{"compound": "m-zirconia", "system": "titanium interstitial", "method": "DFT-HSE06", "zero phonon line (electron capture at charge +4) [eV]": 2.83, "relaxation energy (electron capture at charge +4) [eV]": 1.20, "mean phonon energy (electron capture at charge +4) [meV]": 72, "lower bound on the Huang Rhys factor (electron capture at charge +4)": 16.7, "classical barrier to nonradiative capture (electron capture at charge +4) [eV]": 0.55, "emission peak if radiative (electron capture at charge +4) [eV]": 1.63}
{"compound": "MgZnSeS", "space_group": "P3m1", "system": "Se vacancy, in the growth that favours it most", "method": "r²SCAN with HSE06 band edges", "remark": "further charges may be stable", "formation energy with Fermi level at valence band top (charge +2) [eV]": -0.92, "formation energy with Fermi level at valence band top (charge +1) [eV]": 0.50, "formation energy with Fermi level at valence band top (charge 0) [eV]": 2.18}
{"compound": "beta-gallium oxide", "system": "tin substitutional on gallium neighboring a hafnium substitutional on gallium", "method": "DFT-HSE06", "remark": "shallow levels aren't counted", "only stable charge [e]": 2}
{"compound": "BiGaIr2S6", "space_group": "P21/m, #11", "system": "nitrogen substitutional on sulfur, on the 2e position, fractional coordinates 0.05, 0.25, 0.8", "method": "DD-RSH-CAM", "transition level above valence band (0/-1) [eV]": 0.29, "transition level below conduction band (0/-1) [eV]": 1.47}
{"compound": "Ba4PtTi2O10", "space_group": "Cmce", "system": "interstitial H, in the growth that favours it most", "method": "r²SCAN with HSE06 band edges", "formation energy with Fermi level at valence band top (charge +1) [eV]": -0.94, "formation energy with Fermi level at valence band top (charge 0) [eV]": 1.66, "formation energy with Fermi level at valence band top (charge -1) [eV]": 4.67}
{"compound": "calcium metavanadate", "space_group": "C2/m, #12", "system": "vanadium antisite on the calcium site, at the defect's most favorable μ limit", "method": "r²SCAN with HSE06 band edges", "formation energy with Fermi level at valence band top (charge +3) [eV]": -5.83, "formation energy with Fermi level at valence band top (charge +2) [eV]": -4.53, "formation energy with Fermi level at valence band top (charge +1) [eV]": -2.42, "formation energy with Fermi level at valence band top (charge 0) [eV]": 0.74, "formation energy with Fermi level at valence band top (charge -1) [eV]": 4.48}
{"compound": "YHfAu4", "space_group": "P4/mmm", "system": "(100) surface, ending in half a plane of YAu2 over HfAu2", "method": "DFT-r2SCAN", "work function [eV]": 3.47}
{"compound": "Bi2NiO6", "space_group": "P42/mnm", "system": "(100) surface, ending in 3 O over Bi2Ni", "method": "DFT-r2SCAN", "moment within spheres of topmost atoms (Ni) [μB]": 0.88}